PBEsol run on monoclinic Al1 B3 P4 [#8] finished: hole mass (harmonic mean over directions) = 0.327 m_e